Compound  Space group  Theory  Formation energy [eV per atom]
Sc3NbRu4  I4/mmm  DFT-r2SCAN  -0.62
Cs2ReF6  P-3m1  DFT-r2SCAN  -2.80
Pd2Au  I4/mmm  DFT-r2SCAN  -0.05
Fr2HgSe  Fm-3m  r2SCAN+rVV10  -0.89